DFT-r2SCAN predicts that the (101̄0) CaMgIn surface (P6̄2m) (slab thickness = 6.9 Å) (remark: doubtful) has a near-Fermi-level density of states (DOS, window half-width ≈ 0.2 eV) of 0.767 states/eV per atom.
DFT-HSE06 gives the (100) Ag₃Al surface (C2/m) (slab thickness = 6.0 Å) a near-Fermi-level density of states (DOS, window half-width ≈ 0.2 eV) of 0.295 states/eV per atom.
DFT-PBEsol predicts that the (001) CaAuZn₂ surface (Cmcm) (slab thickness = 10.2 Å) (remark: doubtful) has a near-Fermi-level density of states (DOS, window half-width ≈ 0.2 eV) of 0.486 states/eV per atom.
HISS gives the (0001) surface of Ru2Co (P-3m1) (18.9 Å film) a near-Fermi-level density of states (DOS, window half-width ≈ 0.2 eV) of 0.427 states/eV per atom, a DOS spin polarization near E_F of -13.58 % and a maximum site-projected spin moment of 2.181 Bohr magnetons.
WC gives the (001) surface of Nb2Mo (I4/mmm) (14.6 Å film) a near-Fermi-level density of states (DOS, window half-width ≈ 0.2 eV) of 1.033 states/eV per atom.
MS0 gives the (100) LaRh₂B₂N surface (I4/mmm) (slab thickness = 5.8 Å) a near-Fermi-level density of states (DOS, window half-width ≈ 0.2 eV) of 0.332 states/eV per atom.
HISS gives the (101̄0) Ba₂MgSn₆ surface (P3̄m1) (slab thickness = 12.0 Å) (remark: doubtful) a near-Fermi-level density of states (DOS, window half-width ≈ 0.2 eV) of 0.300 states/eV per atom.
vdW-DF3-opt2 predicts that the (112̄0) Ti₂Nb₂C₃N surface (R3̄m) (slab thickness = 7.7 Å) has a near-Fermi-level density of states (DOS, window half-width ≈ 0.2 eV) of 0.395 states/eV per atom.
WC predicts that CrP (chromium(III) phosphide) (I4₁md) has a near-Fermi-level density of states (DOS, window half-width ≈ 0.2 eV) of 0.967 states/eV per atom and a mean magnitude of the group velocity on the Fermi surface of 2.281 10⁵ m/s.
DFT-HSE06 predicts that BaSr3Pd (I4mm) has a near-Fermi-level density of states (DOS, window half-width ≈ 0.2 eV) of 0.598 states/eV per atom.
DFT-r2SCAN gives a (10-10) film of Ti3Ni3GeSi2 (about 10 Å thick (on the ordered crystal's own axes), with V for the outermost Si) a near-Fermi-level density of states (DOS, window half-width ≈ 0.2 eV) of 0.640 states/eV per atom, a DOS spin polarization near E_F of 16.86 % and a maximum site-projected spin moment of 2.139 Bohr magnetons.
DFT-r2SCAN gives a (112̄0) slab of Ru (elemental ruthenium) (R3̄m) (slab thickness = 5.4 Å) a near-Fermi-level density of states (DOS, window half-width ≈ 0.2 eV) of 1.136 states/eV per atom.